DFT results

With r2SCAN+rVV10, we obtain for InFBrI [R3m] (remark: doubtful: it includes the strain energy of another functional's geometry) a formation enthalpy of -1.40 eV per atom.
Calculations on Ag2GeS3 [Cc] with optPBE-vdW yield a formation enthalpy of -0.31 eV per atom. As measured, Ag2GeS3 (Cmc21) has a formation enthalpy of -198 kJ/mol (298 K, EMF).
With DFT-LDA, we obtain for tetragonal BiHgBaH [#129] a formation enthalpy of -0.65 eV per atom.
With DFT (PBEsol), we obtain for orthorhombic PdCs2F3Cl [#38] a formation enthalpy of -2.00 eV per atom.